Computed values

## TaP in P-6m2
MS2 results
electronic density of states near the Fermi level (within about 0.2 eV): 0.141 states/eV per atom

## SnGeSe4 in P-3m1
rev-vdW-DF2 results
remark: doubtful
electronic density of states near the Fermi level (within about 0.2 eV): 0.210 states/eV per atom

## PtNi3SiGe3 in Pm, under +1.5% shear between [100] and [010]
PW91 results
electronic density of states near the Fermi level (within about 0.2 eV): 0.352 states/eV per atom

## Pd2CoNi in P3m1, cell parameters taken from Fe2CoNi
AM05 results
electronic density of states near the Fermi level (within about 0.2 eV): 1.036 states/eV per atom
⟨vF⟩: 3.414 10⁵ m/s
spin polarization near EF: -59.53 %
largest local magnetic moment (spin contribution): 1.680 Bohr magnetons

## ZrWC2 in P-6m2, +1.2% axial strain in the [1-100] direction
PBEsol results
electronic density of states near the Fermi level (within about 0.2 eV): 0.643 states/eV per atom
⟨vF⟩: 3.073 10⁵ m/s
E_strained − E_unstrained: 2.048 meV per atom
uniaxial tensile stress (negative in compression): 4.988 GPa

## TaVWN3 in Amm2, under 6 GPa pressure
vdW-DF-cx results
electronic density of states near the Fermi level (within about 0.2 eV): 0.401 states/eV per atom

## Au2AgSn in C2/m, under 0.5 GPa pressure
PBE+SOC results
electronic density of states near the Fermi level (within about 0.2 eV): 0.286 states/eV per atom
⟨vF⟩: 9.837 10⁵ m/s

## CuSn3O4 in P4mm, (001) in-plane biaxial strain of +2%
LDA results
electronic density of states near the Fermi level (within about 0.2 eV): 0.236 states/eV per atom

## Ti2SeS in Imm2, (100) in-plane biaxial strain of +1.5%
GFN1-xTB (tight binding) results
electronic density of states near the Fermi level (within about 0.2 eV): 2.774 states/eV per atom
⟨vF⟩: 0.521 10⁵ m/s
E_strained − E_unstrained: 4.179 meV per atom
mean in-plane stress σ∥ (positive = tensile): 2.327 GPa

## MnCoAlSi in F-43m, +1.5% [111] uniaxial strain, lateral dimensions fixed
PBE results
remark: doubtful
electronic density of states near the Fermi level (within about 0.2 eV): 0.751 states/eV per atom

## Ag2In2PF in P4mm, under 10 GPa pressure
PBE results
electronic density of states near the Fermi level (within about 0.2 eV): 0.271 states/eV per atom

## HfTeSe in P3m1
r²SCAN results
electronic density of states near the Fermi level (within about 0.2 eV): 0.137 states/eV per atom

## PtNiSi2 in Pmc2_1, +3.6% axial strain in the [010] direction
vdW-DF-cx results
electronic density of states near the Fermi level (within about 0.2 eV): 0.296 states/eV per atom

## Mo2Rh3 in P-3m1
PBEsol results
electronic density of states near the Fermi level (within about 0.2 eV): 1.313 states/eV per atom

## Ti2TaVSi4 in Pmm2, (001) in-plane biaxial strain of +1.5%
LDA results
electronic density of states near the Fermi level (within about 0.2 eV): 0.510 states/eV per atom

## NiAs-type TiSb in P6_3/mmc, cell parameters taken from PtSb
PBEsol results
remark: doubtful
electronic density of states near the Fermi level (within about 0.2 eV): 0.641 states/eV per atom